First-principles data

We ran MS-PBEl on YGaTe2 [Amm2] (remark: doubtful) and found that its harmonic mean of the directional hole effective masses is 0.288 m0.
We ran r2SCAN+D3(BJ) on ε-Hf3N2 and found that its cell volume per atom is 13.7 Å3/atom.
We ran DFT-PBEsol on HfPd2In [Fm-3m] and found that its incompressibility is 165 GPa.
When MgScPtAu [F-43m] is calculated with optPBE-vdW, the D(E) averaged from about 0.2 eV below to about 0.2 eV above EF is 0.538 states/eV per atom, the mean magnitude of the group velocity on the Fermi surface is 7.416 10⁵ m/s, the GH is 36.25 GPa, the Young's modulus (Voigt–Reuss–Hill average) is 98.02 GPa, the elastic constant C11 is 142.2 GPa and the elastic constant C12 is 94.63 GPa.